Calculated properties

Compound; Symmetry; System; Functional; Remark; Theoretical band gap [eV]; observed
HfS6SnZr; No. 156; -; DFT (LDA); -; 0.64; -
Co2Ni5; No. 71; +2% strain along the [100] axis, no transverse cell relaxation; DFT-PBEsol; -; 0.00; -
S8Ta3W; No. 44; (010) biaxial strain, ε = -2.4%; PBE+D3(BJ); -; 0.00; -
Pt2NiAg2Cu7; Pmmm; at 8 GPa; DFT-PBEsol; -; 0.00; -
BaCaO6Zr2; No. 44; -; HSE06@PBE; -; 5.62; -
Mo2CoNiSi8; P2/m; at 12 GPa; AM05; -; 0.00; -
NiCu; I41/amd; +2.25% biaxial strain in the (001) plane, other dimensions held; DFT-PBE; -; 0.00; -
M'-LuTaO4; P2/c; +1% uniaxial strain along [010]; HSE06@PBE; -; 6.04; -
As2Ga2In2PSb; No. 5; under 4 GPa; DFT-PBEsol; -; 0.36; -
Al2BiLaO6; No. 125; -; DFT-PBE; -; 2.99; -
Ni3Cu3Sn2; Pm; -; rev-vdW-DF2; -; 0.00; -
GeO4Ti; No. 113; with the lattice vectors of SnGeO4; DFT-HSE06; -; 2.87; -
MoNbPt6; No. 187; +1% strain applied along the [0001] axis; r²SCAN+rVV10; -; 0.00; -
Ba2SnPbO6; P4/mmm; at 5 GPa; DFT-PBEsol; -; 0.00; -
C3Ti4; No. 160; -2% strain applied along the [0001] axis; DFT-PBEsol; -; 0.00; -
HgSe2Zn; No. 156; P3m1 ordered phase, 25% dissimilar pairs; DFT-HSE06; -; 0.61; -
N2TiZr; No. 123; under 4 GPa; DFT-r2SCAN; -; 0.00; -
K2NbO6Ta; No. 123; +1.5% strain applied along the [100] axis; DFT-HSE06; -; 2.92; unstrained KTa0.5Nb0.5O3 (alloy): band gap 3.6 eV
Ba3Mn2O8; R-3m; -; DFT-r2SCAN; -; 1.63; -
Ga3InO6; No. 146; (0001) biaxial strain, ε = -1.6%; PBE0@PBE; -; 4.72; (In0.25Ga0.75)2O3 (alloy): band gap 4.55 eV (PLD film)
Ba3P6N8O6; P-3; -; HSE06@PBE; -; 6.01; -
SrSnS3; R3m; at 1.5 GPa; HSE06@PBE; -; 0.72; -
Sb7GaAs8; Pm; -; DFT-HSE06; -; 0.00; -
FeO6Pb2Ta; No. 225; -; LAK; not the ground state; 1.65; -